- Fe<sub>2</sub>Co<sub>3</sub>Ni<sub>2</sub>(100) slab (No. 12), 3.8-Å-thick slab: EAM (force field) surface formation energy 2.11 J/m^2
- Ta<sub>3</sub>AlB<sub>8</sub> (No. 191), Ta-site Ti (site 1 of 2), site fraction 1/12: DFT-r2SCAN electronic density of states near the Fermi level (within about 0.4 eV) 0.235 states/eV per atom
- Ta<sub>4</sub>FeP (No. 124), neutral Fe monovacancy, 24-atom simulation cell: HSE12 electronic density of states near the Fermi level (within about 0.4 eV) 0.455 states/eV per atom
- Zr<sub>2</sub>Ni<sub>4</sub>ZnAl(10-10) slab (No. 164), 3.5-Å-thick slab: DFT (LDA) electronic density of states near the Fermi level (within about 0.2 eV) 1.001 states/eV per atom